Simulation summary

Crystal  Space group  Theory  Remark  Net moment [μB/atom]
Ca5Ir9B2Sb2  #187  r2SCAN meta-GGA  -  0.00
Ir3Se3BrCl2  #2  r²SCAN+rVV10  -  0.00
palmierite-type Sr3(PO4)2  -  DFT (PBE)  -  0.00
nickel silicide Ni12Si7  #166  DFT (PBE)  -  0.00
PbTa2O6  R3m  r2SCAN meta-GGA  -  0.00
potassium platinum sulfide K2PtS2  #71  HSEsol  -  0.00
intermetallic TaWReRu  #216  r2SCAN meta-GGA  -  0.00
Rb9Mn2Te4Cl5  I4/mmm  r²SCAN+rVV10  -  0.00
intermetallic Rh8IrAg3Zn12  #65  r2SCAN meta-GGA  -  0.00
Tl3NbS4  I-43m  DFT (PBE)  -  0.00
rubidium chromium iodide RbCrI3  #2  r2SCAN meta-GGA  -  0.00
laurionite-type Pb(OH)I  -  r²SCAN+rVV10  -  0.00
intermetallic BaCo2Ga6Al3  #191  r2SCAN meta-GGA  -  0.00
cubic perovskite KMnF3  -  r²SCAN+U  -  0.00
protactinium osmium rhodium phosphide Pa3Os2RhP3  #109  r2SCAN meta-GGA  -  0.00
rubidium titanium hydride Rb2TiH6  #187  r2SCAN meta-GGA  -  0.00
iron telluride Fe3Te  #164  r2SCAN meta-GGA  the magnetic order is undecided  0.00
lead beryllium oxide Pb3BeO4  #4  HSE06 hybrid DFT  -  0.00
PaOF3  #143  r²SCAN+rVV10  -  0.00
SrCa2H4Te  #123  r2SCAN meta-GGA  -  0.00
lead manganese oxide PbMn15O16  #121  r²SCAN+U  -  0.16
rubidium platinum fluoride Rb2PtF4  #139  DFT (PBE)  -  0.00
Dy5Ir6Sb6  Im-3m  DFT (PBE)  4f moments left out  0.00
Re3SiAs6  #139  r²SCAN+rVV10  -  0.00